ZnO, silver–vacancy defect pair (Ag_Zn–Va_O), charge +2, spin 1/2, about Cs symmetry, nucleus: Zn with 4 O at 1.96 to 2.01 Å, 3.28 Å from the atom with the most spin, mean of 2 alike by HSE (remark: the isotropic part lacks core polarization) -> a_iso(⁶⁷Zn) -5.42 MHz, ⁶⁷Zn anisotropic hyperfine constant b (A∥ = a + 2b) -0.48 MHz
AlN, sulfur–zinc defect pair (S_N–Zn_Al), charge +1, spin 1/2, about Cs symmetry, nucleus: Zn with 3 N at 1.91 to 2.14 Å and 1 S at 2.23 Å, part of the defect, 2.14 Å from the atom with the most spin by HSE (remark: the isotropic part lacks core polarization) -> a_iso(⁶⁷Zn) -51.4 MHz, ⁶⁷Zn anisotropic hyperfine constant b (A∥ = a + 2b) 9.22 MHz